tetragonal TiNb₂Mo₃ (P4/mmm), substitutional Ta on the Nb site (TaNb), 1 in 8; r2SCAN+rVV10; substitution energy -0.11 eV
rhombohedral CaY₂Al₉ (R3̄m), substitutional W on the Ca site (WCa), 1 in 4; r2SCAN+SOC (remark: doubtful: it includes the strain energy of another functional's geometry); substitution energy 2.75 eV
trigonal AgCuAl₃ (P3̄m1), substitutional In on the Ag site (InAg), 1 in 8; DFT-r2SCAN; substitution energy 1.68 eV
rhombohedral LaScAu₄In₂ (R3̄m), substitutional Ag on the Au site (AgAu) (14-fold site), 1 in 16; DFT-r2SCAN; substitution energy 0.56 eV